Computed values

crystal & case & functional & remark & result \\
\hline
Si4O5N2 on Si(001) & Si dangling bond (backed by three Si, a model of the Pb1 centre) with added OH near the interface, 1.1 Å into the Si from interface 2 & HISS & one site in one model; the site was built around H, so may be tight; a lower structure may be missing; not checked against measurements & dissociation energy into the defect plus a free OH radical (positive if bound), charge 0 conserved 4.20 eV; binding energy (positive if bound) relative to a free OH radical (Fermi level at the VBM of Si) 3.98 eV; binding energy (positive if bound) relative to a free OH radical (Fermi level at mid-gap of Si) 4.20 eV; binding energy (positive if bound) relative to a free OH radical (Fermi level at the CBM of Si) 4.20 eV \\
a Si dangling bond (backed by three Si) with added OH near the interface of Al2O3 on Si(001) & 0.9 Å into the Si from interface 1, the upper (001) face of Si against Al2O3 & HSE06 & one site in one model; the site was built around H, so may be tight; a lower structure may be missing; the passivant also bonds to other atoms; not checked against measurements & dissociation energy into the defect plus a free OH radical (positive if bound), charge 0 conserved 4.52 eV; binding energy (positive if bound) relative to a free OH radical (Fermi level at the VBM of Si) 4.47 eV; binding energy (positive if bound) relative to a free OH radical (Fermi level at mid-gap of Si) 4.52 eV; binding energy (positive if bound) relative to a free OH radical (Fermi level at the CBM of Si) 3.98 eV \\
a Si dangling bond (backed by three Si) with added OH near the interface of HfO2 on Si(001) & 0.6 Å into the Si from interface 1, the upper (001) face of Si against HfO2 & r2SCAN & one site in one model; the site was built around H, so may be tight; a lower structure may be missing; not checked against measurements & dissociation energy into the defect plus a free OH radical (positive if bound), charge 0 conserved 4.35 eV; binding energy (positive if bound) relative to a free OH radical (Fermi level at the VBM of Si) 4.35 eV; binding energy (positive if bound) relative to a free OH radical (Fermi level at mid-gap of Si) 4.35 eV; binding energy (positive if bound) relative to a free OH radical (Fermi level at the CBM of Si) 4.22 eV \\
Ga dangling bond (backed by two As and one O) with added OH near the interface of Al2O3 on cation-terminated In0.5Ga0.5As(001) & 0.4 Å into the In0.5Ga0.5As from interface 1, the upper cation-terminated (001) face of In0.5Ga0.5As against Al2O3 & HISS & one site in one model; the site was built around H, so may be tight; a lower structure may be missing; not checked against measurements & dissociation energy into the defect plus a free OH radical (positive if bound), charge 0 conserved 4.16 eV; binding energy (positive if bound) relative to a free OH radical (Fermi level at the VBM of In0.5Ga0.5As) 3.15 eV; binding energy (positive if bound) relative to a free OH radical (Fermi level at mid-gap of In0.5Ga0.5As) 3.57 eV; binding energy (positive if bound) relative to a free OH radical (Fermi level at the CBM of In0.5Ga0.5As) 3.99 eV \\